{"formula": "orthorhombic GeB3", "sg": "Imma", "case": "valence-band holes", "xc": "r2SCAN+SOC", "S (900 K, doping 1e+18 cm⁻³) [uV/K]": 785, "S (900 K, doping 1e+19 cm⁻³) [uV/K]": 586, "S (900 K, doping 1e+20 cm⁻³) [uV/K]": 389, "S (900 K, doping 1e+21 cm⁻³) [uV/K]": 195}
{"formula": "tetragonal AlSr3O4F", "sg": "I4/mcm", "case": "valence-band holes", "xc": "r2SCAN+SOC", "S (900 K, doping 1e+18 cm⁻³) [uV/K]": 799, "S (900 K, doping 1e+19 cm⁻³) [uV/K]": 600, "S (900 K, doping 1e+20 cm⁻³) [uV/K]": 402, "S (900 K, doping 1e+21 cm⁻³) [uV/K]": 204}